Calculated properties

v2-sregTM gives a (110) slab of marcasite-type PtBi₂ (8.6 Å film) a work function of 4.22 eV.
PET-OMat-S (machine-learned potential) predicts that ordered In₀.₂₅Al₀.₇₅As₀.₇₅P₀.₂₅ (Pm, monoclinic) has a volume per atom of 24.1 Å³/atom.